First-principles data

| formula | system | method | remark | Br···Br separation in the transition state, a bond that is broken [Å] | minimum possible magnitude of the TS imaginary frequency [cm^-1] |
|---|---|---|---|---|---|
| mono-F-terminated Ge(111), one F per top-layer Ge | etch step Br2(g) → Br (on a further Ge) + Br (on the site's own Ge), with the surface's Ge-Ge and Ge-Ge (the named bond) parted (the first reaction of Br2 near the Ge-Ge back bond of (*Ge)2GeF2; once the site has reacted with 1 F2), 1.25 nm² cell | r2SCAN+rVV10 | an adsorbed atom starts beneath the surface | 2.60 | 57 |